| Crystal | Symmetry | Theory | Volumetric mass density [g/cm3] | Mean NN distance [Å] | Lattice constant a [Å] | Unit-cell parameter c [Å] | Average distance from Bi to its 6 nearest neighbors [Å] | Average distance from Ga to its 6 nearest neighbors [Å] |
|---|---|---|---|---|---|---|---|---|
| Ga3Bi3Al2O12 | #146 | GGA-PBEsol | 7.249 | 1.960 | 5.148 | 32.40 | 2.612 | 2.018 |